DFT results

Within r2SCAN+rVV10, MoNb2W2(010) in Fmm2 (4.5 Å film) is found to have a surface energy γ of 3.19 J m⁻².
Within r2SCAN+rVV10, KLi2Sb(010) in Pmmn (14.0 Å film) (remark: doubtful: it includes the strain energy of another functional's geometry) is found to have a surface energy γ of 0.44 J m⁻².
Within PET-MAD-S 1.6 (machine-learned potential), the (0001) surface of Pt7Au2 in P-31m (6.9 Å film) is found to have a surface energy γ of 1.58 J m⁻².
Within HSE06 hybrid DFT, O4TiV(001) in C2/m (18.5 Å film) is found to have a surface energy γ of 0.69 J m⁻².
Al6CoGa2(10-10) in P-62m (17.8 Å film) was studied in PET-OMat-S (machine-learned potential), where its surface energy γ equals 0.83 J m⁻².
The (010) surface of ScNb2B4 in Immm (5.0 Å film) was studied in DFT (PBEsol), where its surface energy γ equals 3.94 J m⁻².
Within BEEF-vdW, Al5Co4Pd(101) in P4/mmm (5.5 Å film) (remark: doubtful: it includes the strain energy of another functional's geometry) is found to have a surface energy γ of 2.45 J m⁻².
Within r2SCAN+SOC, Ga2MgPtSr(100) in Imm2 (6.5 Å film) (remark: doubtful: it includes the strain energy of another functional's geometry) is found to have a surface energy γ of 1.01 J m⁻².